ScTeS [Cmcm], Cl-for-Te substitution (Cl(Te)), 1 in 12 / optB88-vdW (remark: doubtful: it includes the strain energy of another functional's geometry) / substitution energy E_sub: -1.91 eV
Ruddlesden-Popper Ni2K3F7 / r2SCAN-L (remark: not the ground state) / max. atomic spin moment m_s: 1.754 μ_B